DFT results

HSE06 gives Sc(B) in c-BP a lowest stable charge state q of 0.00 e.
r2SCAN with HSE06 band edges gives Ag(Nb) in ferroelectric LiNbO3 (space group R3c) (remark: a further charge may be stable) a lowest stable charge state q of -4 e.
r2SCAN with HSE06 band edges gives Re on Be's site in wurtzite BeO (space group P63mc) (remark: a further charge may be stable) a lowest stable charge state q of -5 e.
HSE06 gives Fe(Si) in ZrSiO4 (space group I4_1/amd) (remark: this method missed its lab check) a lowest stable charge state q of -2 e.
r2SCAN with HSE06 band edges gives Mg-site vanadium in MgAl2O4 spinel (remark: a further charge may be stable; a charge may not be stable; this method missed its lab check) a lowest stable charge state q of -1 e.
r2SCAN with HSE06 band edges predicts that Al(C) in Si2CN4 (space group Aea2) (remark: a further charge may be stable; the carriers may be the host's own; a charge may not be stable; this method missed its lab check) has a lowest stable charge state q of -3 e.
DD-RSH-CAM predicts that Ir(Cd) in zinc blende CdS (space group F-43m) has a lowest stable charge state q of 0.00 e.